Computed values

tetragonal SrTiO$_{3}$ (I4/mcm), missing strontium atom adjacent to a hydrogen interstitial defect (v$_{Sr}$–H$_{i}$), charge 0, spin 1/2, about C1 symmetry, nucleus: Sr with 12 O at 2.56 to 2.93 Å, 2.93 Å from the atom with the most spin / PBEsol on HSE06 geometries (remark: this charge is never the stable one; some of the distortion may be the host's own) / quadrupole coupling eQVzz/h of ⁸⁷Sr 14.3 MHz / net spin on the atom (in its Voronoi cell) -0.001 electrons